Q: What does HSE06+BSE give for cubic perovskite TaKO₃ (biaxial ε_∥ = +1%, (110) plane)?
A: The BSE refractive index at 589 nm is 2.389.
Measurements on unstrained TaKO3 (cubic, Pm-3m) find a refractive index of 2.24 (single crystal, at 623 nm).

Q: What does HSE06+BSE give for WHgO₄ [I4₁/a]?
A: The BSE refractive index at 589 nm is 2.358.

Q: What does HSE06+BSE give for θ-Al₂O₃ (+2.25% shear deformation between [100] and [010])?
A: The BSE refractive index at 589 nm is 1.802.
In experiments on unstrained Al2O3 (phase not stated), the refractive index is 1.76 (mean index).

Task: estimate the HSE06+BSE result for Y₄CaSrO₈ [F4̄3m].
Answer: BSE refractive index at 589 nm 1.985